Calculated properties

1. RuCoNiAl3 (P4mm), +2% biaxial strain in the (110) plane, other dimensions held: DFT-HSE06 theoretical bandgap energy 0.00 eV
2. Cd1 Mg1 O2 (Pmmn): r2SCAN+rVV10 theoretical direct gap E_g,dir 2.168 eV
3. Hf2AlO (P63/mmc): DFT-PBEsol volume 15.2 Å³ per atom
4. La2 Mg1 N2 (I4/mmm): DFT-PBEsol near-Fermi-level density of states (DOS, window half-width ≈ 0.2 eV) 0.379 states/eV per atom, Hill-averaged shear modulus G_H 56.82 GPa, polycrystalline Young's modulus (Hill) 141.6 GPa, elastic stiffness coefficient c11 166.9 GPa, elastic stiffness coefficient c12 73.09 GPa, elastic stiffness coefficient c13 57.45 GPa